Simulation summary

formula, system, theory, remark, result
gaseous Ru(dmbd)(CO), "name: carbonyl(2,3-dimethylbutadiene)ruthenium", ωB97X-D3(BJ), -, length of the shortest bond between central Ru and ligand C 1.870 Å; longest Ru(center)–C(ligand) distance 2.170 Å; C-Ru-dmbd angle 125 degrees
unpassivated β-Si3N4 (0001) surface, "etch step HCl(g) → Cl (on 1 Si) + H (on 1 N) (HCl splitting its H-Cl bond, starting over Si and N), in-plane cell area of 1.50 nm²", HSE06-D3(BJ)//r2SCAN+rVV10, "not checked against measurements; the surface is metastable, as it has a lower form", reactant adsorption energy (negative if bound) -0.80 eV; energy change on forming the product from the separated reactants -3.72 eV
gaseous GaHBr2, name: dibromohydridogallium, PBE0-D3(BJ)//ωB97X-D3(BJ), -, IP_vert 10.39 eV
O interstitial in amorphous Ga-Zn-O (Ga:Zn = 5:1), "where at net charge 0 the defect is a peroxide dumbbell, its two O ends bound to Ga at 1.93/1.95 Å and 2.02/2.04 Å respectively", HISS, "a learned potential made the glass; not checked against measurements, and a related check on crystals missed; a single hole may be bound too weakly; one site in one model; includes a lasting rearrangement of the glass", (0/-1) charge transition level below the CBM 1.99 eV; (-1/-2) charge transition level below the CBM 2.51 eV; (0/-1) charge transition level above the VBM 2.26 eV; (-1/-2) charge transition level above the VBM 1.74 eV
bare Cu(111), "reaction [C4H9S]* + Ru(tmm)(CO)3 → [C4H9S]Ru(tmm)(CO)2* + CO (Ru(tmm)(CO)3 = tricarbonyl(trimethylenemethane)ruthenium) at a full inhibitor layer of butanethiol (bound by BuSH → C4H9S* + ½ H2; 6.1 per nm²), less one molecule per cell,, 1.48 nm² cell, gas at 10 Pa", transition-state theory on r2SCAN+rVV10, not checked against measurements; with estimated vibrations, Arrhenius activation energy for desorption of the gaseous product at 250 °C 0.61 eV; log10 of the attempt frequency for desorption of the volatile product in s⁻¹ at 250 °C 14.0; log10 of the rate coefficient for desorption of the gaseous product in s⁻¹ at 250 °C 8.2
gas-phase reaction e + ScBr → Br⁺ + Sc + 2e, -, r2SCAN-D4//ωB97X-D3(BJ), "not checked against measurements; includes a large, rough spin-orbit shift; a ground state's spin is unsure", "Eth (thermochemical, 0 K) 16.19 eV"
free-standing (01-11) film of 6 cation layers cut from hexagonal (P-3m1) La2O3, "hkl for a 3.9 × 3.9 × 6.1 Å cell, 2×1 in-plane cell, +3 H2O per face per 55 Å²", r2SCAN+rVV10, not checked against measurements, average bond length d_avg in cation layer 1 from the surface (mean of both sides of the slab) 2.479 Å; average bond length d_avg in cation layer 2 from the surface (mean of both sides of the slab) 2.446 Å; average bond length d_avg in cation layer 3 from the surface (mean of both sides of the slab) 2.450 Å
zinc blende AlN with Ca on 4.17% of the cation sites and Ta on 2.08% of the cation sites, "stress-free, one quasi-random Al45Ca2TaN48 cell", r2SCAN+rVV10, not checked against measurements, lattice constant a 4.411 Å